## sapphire (Al$_{2}$O$_{3}$), Ga$_{Al}$-Y$_{Al}$, charge -1, spin 1/2, about C1 symmetry, nucleus: O with 2 Al at 1.74 to 1.83 Å, 1 Ga at 2.04 Å and 1 Y at 2.20 Å, 2.04 Å from the atom with the most spin
DD-PBE0 on HSE06 geometries results
remark: this charge is never the stable one
isotropic hyperfine parameter a for ¹⁷O: -176 MHz
axial component of the ¹⁷O hyperfine tensor, (A∥ − A$_{iso}$)/2: -19.7 MHz
¹⁷O nuclear quadrupole coupling e²Qq/h: 2.44 MHz
local spin population from Voronoi analysis: 0.133 electrons

## monoclinic ZrO$_{2}$, Nb$_{Zr}$-F$_{i}$, charge -2, spin 1, about C1 symmetry, nucleus: O with 2 Zr at 2.01 to 2.03 Å and 1 Nb at 2.10 Å, 2.1 Å from the atom with the most spin
PBEsol on HSE06 geometries results
isotropic hyperfine parameter a for ¹⁷O: 3.52 MHz
axial component of the ¹⁷O hyperfine tensor, (A∥ − A$_{iso}$)/2: 1.13 MHz
local spin population from Voronoi analysis: 0.061 electrons

## ordered Hf$_{0.5}$Zr$_{0.5}$O$_{2}$ in Pc, monoclinic, Si$_{Hf}$-W$_{Hf}$, polar orthorhombic phase, Hf and Zr in alternate (001) planes, charge 0, spin 1, about C1 symmetry, nucleus: O with 1 W at 2.06 Å, 1 Hf at 2.10 Å and 1 Zr at 2.14 Å, 2.06 Å from the atom with the most spin
HSE results
isotropic hyperfine parameter a for ¹⁷O: 2.50 MHz
axial component of the ¹⁷O hyperfine tensor, (A∥ − A$_{iso}$)/2: 2.20 MHz
¹⁷O nuclear quadrupole coupling e²Qq/h: 2.37 MHz
η$_{EFG}$: 0.84
local spin population from Voronoi analysis: 0.078 electrons
s contribution to the site's PAW-sphere spin magnetisation: -0.001 electrons

## monoclinic HfO2 in P21/c, Nb on Hf's site next to interstitial N, charge -1, spin 1/2, about C1 symmetry, nucleus: O with 3 Hf at 2.14 to 2.24 Å and 1 Nb at 2.23 Å, 2.23 Å from the atom with the most spin
HSE results
remark: this charge is never the stable one
isotropic hyperfine parameter a for ¹⁷O: -0.34 MHz
axial component of the ¹⁷O hyperfine tensor, (A∥ − A$_{iso}$)/2: -4.05 MHz
¹⁷O nuclear quadrupole coupling e²Qq/h: -1.03 MHz
η$_{EFG}$: 0.10
local spin population from Voronoi analysis: 0.038 electrons
p-orbital spin population in the atom's PAW sphere: 0.010 electrons

## rutile GeO$_{2}$, point defect Hg$_{Ge}$, charge -1, spin 1/2, about D2h symmetry, nucleus: O with 2 Ge at 1.78 Å and 1 Hg at 2.15 Å, 2.15 Å from the atom with the most spin, mean of 2 alike
PBEsol on HSE06 geometries results
isotropic hyperfine parameter a for ¹⁷O: 8.50 MHz
axial component of the ¹⁷O hyperfine tensor, (A∥ − A$_{iso}$)/2: -0.01 MHz
¹⁷O nuclear quadrupole coupling e²Qq/h: 6.74 MHz
local spin population from Voronoi analysis: -0.004 electrons

## monoclinic Ga$_{2}$O$_{3}$, Be$_{Ga}$-Si$_{Ga}$, charge +1, spin 1/2, on the Ga site with 4 O at a mean 1.84 Å and the Ga site with 4 O at a mean 1.84 Å, about Cs symmetry, nucleus: O with 1 Be at 1.60 Å and 2 Ga at 1.83 to 1.93 Å, 2.7 Å from the atom with the most spin, mean of 2 alike
PBEsol on HSE06 geometries results
isotropic hyperfine parameter a for ¹⁷O: -3.89 MHz
axial component of the ¹⁷O hyperfine tensor, (A∥ − A$_{iso}$)/2: -11.9 MHz
¹⁷O nuclear quadrupole coupling e²Qq/h: 4.47 MHz
local spin population from Voronoi analysis: 0.075 electrons